| crystal | symmetry | case | theory | remark | result |
|---|---|---|---|---|---|
| LaAuO3 | Ama2 | - | PBEsol | - | ΔEf -2.00 eV atom⁻¹ |
| Nb4Mn3Fe | Pmmm, #47 | - | PBEsol | - | ΔEf -0.13 eV atom⁻¹ |
| La2Ir3NiP4 | P-4m2 | - | r2SCAN | - | calculated band-gap energy 0.00 eV |
| TiWMn | I4mm | - | HSE06 | - | calculated band-gap energy 0.00 eV |
| BaSrNi2Zn2Si2Ge2 | C222 | 1 + 1 superlattice | LDA | - | density of states N(E) averaged over approximately EF ± 0.4 eV 0.373 states/eV per atom |
| CaScCuSe3 | P21/m, #11 | - | HSE06 | - | unit-cell edge length a 7.976 Å; cell length b 3.902 Å; cell length c 8.815 Å; mass density 4.811 g/cm^3; average nearest-neighbor distance 2.628 Å; lattice angle β of the conventional cell 104.1 deg |
| BaSrLa2N2O2 | R3m, #160 | 2/2 SL | r2SCAN | - | cell volume per atom 19.0 Å^3/atom |
| PdPtNi2Ge2 | P21/m | 2 + 2 superlattice | PBEsol | - | cell volume per atom 13.4 Å^3/atom |
| HfTiAs | Cmm2, #35 | 2/2 SL | MS1 | doubtful: it includes the strain energy of another functional's geometry | ΔEf -0.80 eV atom⁻¹ |
| CdRu2P | Cmcm, #63 | - | r2SCAN | - | calculated band-gap energy 0.00 eV |
| Cs2SnGeI6 | Fm-3m | 1 + 1 superlattice | LAK | doubtful: it includes the strain energy of another functional's geometry | ΔEf -1.10 eV atom⁻¹ |
| NbSiC2 | Pmc21, #26 | - | r2SCAN | - | ΔEf -0.02 eV atom⁻¹ |
| HgInGaS4 | I-4, #82 | 1/1 SL | PBEsol | - | electron effective mass m* 0.17 m0 |
| TaMoCu3Ni3 | P3m1, #156 | 2/2 SL | MS-B86bl | - | calculated band-gap energy 0.00 eV |
| Al2SeSCl2 | Pm, #6 | - | G0W0+BSE | - | ground-state direct-exciton binding energy 0.785 eV; R at 589 nm 11.28 %; index of refraction n for 589 nm light 2.011 |
| TaCoMo | Imma, #74 | 1/1 SL | PET-OMat-S (machine-learned potential) | - | ΔEf -0.07 eV atom⁻¹ |
| MoAsP | Pmc21, #26 | 1/1 SL | HSE06 | - | density of states N(E) averaged over approximately EF ± 0.4 eV 0.138 states/eV per atom |
| VMoGe4 | Cmmm | 1 + 1 superlattice | r2SCAN | - | ΔEf -0.09 eV atom⁻¹ |
| CsRbMgCdSb2 | Pmm2, #25 | 1/1 SL | r2SCAN | - | directional harmonic mean hole mass ⟨1/mh*⟩⁻¹ 0.421 m0; isotropic shear modulus μ (Hill approximation) 11.44 GPa; E_Hill 28.76 GPa; isotropic Poisson ratio (VRH) 0.257; polycrystalline longitudinal sound velocity 2.746 km/s; vt (polycrystal) 1.571 km/s |
| Co2V2Se3S3 | P-1, #2 | 2/2 SL | HSE06 | doubtful | calculated band-gap energy 0.35 eV |
| MgCdHg2Se4 | Pmm2, #25 | - | MN15 | - | calculated band-gap energy 1.89 eV |
| Nb6TeS | Pm-3, #200 | 1/1 SL | LDA | - | density of states N(E) averaged over approximately EF ± 0.4 eV 0.553 states/eV per atom |
| Au2Ga | Pnma, #62 | - | PET-OMat-S (machine-learned potential) | - | ΔEf -0.14 eV atom⁻¹ |
| Tl2K2SeS | Pmc21, #26 | 1/1 SL | LDA | - | electron effective mass m* 0.57 m0 |